DFT results

Q: What does DFT-r2SCAN give for Sc2VIr5B2 (space group P4/mbm, No. 127)?
A: The calculated VBM–CBM gap is 0.0 eV.

Q: What does DFT-HSE06 give for TaSCl (space group R3m)?
A: The calculated VBM–CBM gap is 1.2 eV.

Q: What does HSEsol give for Cu2PdCl4 (space group C2/m, No. 12)?
A: The calculated VBM–CBM gap is 1.6 eV.

Task: estimate the PBE0 result for Hf3O4F4 (space group Cmmm, No. 65).
Answer: calculated VBM–CBM gap 6.8 eV